Calculated properties

Crystal & Space group & Case & Method & O$_{2}$ release energy [eV per molecule] & First-step weight loss due to O$_{2}$ release [%] \\
\hline
BeAl2O4 & Fd-3m & species: O2 & r²SCAN & 11.11 & 37.8 \\